Computed values

CsHo2Ag3Te5 (Cmcm) / r²SCAN+rVV10 / C44 20.4 GPa / C55 18.6 GPa / C66 18.3 GPa
Cu2TiSb (P4/mmm) / r2SCAN / C11 212 GPa / C12 108 GPa / C13 84.4 GPa / C33 189 GPa / C44 64.8 GPa / C66 78.5 GPa
Au5Si2Bi2 (P-1) / r2SCAN / C24 -3.8 GPa / C25 1.4 GPa / C26 1.0 GPa / C34 16.8 GPa / C35 1.6 GPa / C36 2.1 GPa
Sc2Al3 (Fdd2) / r2SCAN / C11 176 GPa / C12 43.6 GPa / C13 38.9 GPa / C22 144 GPa / C23 51.9 GPa / C33 157 GPa
La3PtGa3 (C2/m) / r2SCAN / C11 68.5 GPa / C12 46.6 GPa / C13 52.0 GPa / C22 102 GPa / C23 50.8 GPa / C33 83.7 GPa
BaTe2 (C2/c) / r²SCAN+rVV10 / C11 70.1 GPa / C12 19.4 GPa / C13 16.0 GPa / C22 34.9 GPa / C23 24.0 GPa / C33 38.8 GPa
ZnIn2S4 (R3m) / r²SCAN+rVV10 / C11 109 GPa / C12 48.6 GPa / C13 28.6 GPa / C33 64.4 GPa / C44 12.5 GPa / C14 -3.5 GPa
Ta2WMo2Si3 (Ibam) / r2SCAN / C11 468 GPa / C12 164 GPa / C13 150 GPa / C22 458 GPa / C23 144 GPa / C33 405 GPa
Zr4AgAu (P4/mmm) / r2SCAN / C11 175 GPa / C12 70.7 GPa / C13 103 GPa / C33 147 GPa / C44 66.6 GPa / C66 36.8 GPa
ScAl (P4/mmm) / r2SCAN / C11 120 GPa / C12 52.7 GPa / C13 70.2 GPa / C33 107 GPa / C44 87.3 GPa / C66 70.0 GPa
C10H14ClMnN5O5 (P-1) / r²SCAN+rVV10 / C24 6.2 GPa / C25 7.9 GPa / C26 2.3 GPa / C34 3.2 GPa / C35 6.0 GPa / C36 -0.2 GPa
C10H22Cl2CuN2 (C2) / r²SCAN+rVV10 / C44 0.1 GPa / C55 10.5 GPa / C66 3.6 GPa / C15 3.3 GPa / C25 -2.7 GPa / C35 1.9 GPa